Simulation summary

[rev-vdW-DF2] α-cristobalite SiO2(101) with 4.9 single silanols per nm², band of the antisymmetric deformation of CH3 bonded to C (2 modes per cell) at the reacting site after the step Hf-O-H* + ZnEt2 → Hf-O-ZnEt* + C2H6 (earlier: HfCl4 binds at O-H and loses Cl as HCl, then H2O replaces the grafted group's Cl with OH, releasing HCl (three times)), 1.6 nm² cell (remark: not checked against measurements; the product may have lower forms): surface-normal component of the infrared intensity per cell = 3.4 km/mol
[DFT-PBEsol] 2×1-reconstructed (100) face of silicon with one hydrogen atom chemisorbed on every dimer atom, band of the skeletal bend at C bonded to two C and Si (mixed with the skeletal bend at CH bonded to two C; one mode per cell) at the reacting site after the step Si-H* + SiPh(OMe)3 → Si-SiPh(OMe)2* + MeOH, cell area 1.2 nm² (remark: not checked against measurements; the product may have lower forms): surface-normal component of the infrared intensity per cell = 0.0 km/mol
[DFT-PBEsol] hydroxylated monoclinic HfO2(-111), with 2.3 terminal OH and 2.3 bridging OH per nm², band of the Si-Cl stretch of Cl bonded to Si (mixed with the skeletal bend at Si bonded to three Cl and two O; one mode per cell) at the reacting site after the step O-H* + SiCl4 → O-SiCl3* + HCl, 1.3 nm² cell (remark: not checked against measurements; the product may have lower forms): surface-normal component of the infrared intensity per cell = 9.7 km/mol